Simulation summary

r2SCAN meta-GGA run on m-HfO₂, defect pair of lutetium substituting for hafnium and niobium substituting for hafnium, charge 0 (remark: such values missed their lab check) finished: initial-state chemical shift of the oxygen 1s binding energy for one atom 4.1 Å from the centre of the defect, referenced to the perfect lattice = -0.13 eV